We ran r2SCAN on CsRaBiTeO6 [P4_2/mmc, no. 131] and found that its heat of formation is -1.74 eV atom⁻¹.
We ran r2SCAN on BaMgVN3 [Cmcm, no. 63] and found that its heat of formation is -1.06 eV atom⁻¹.
We ran HSEsol on CaPm31N31S [P1, no. 1] and found that its heat of formation is -1.61 eV atom⁻¹.
We ran r2SCAN on Hf9GaGe4 [I4/mcm] and found that its heat of formation is -0.65 eV atom⁻¹.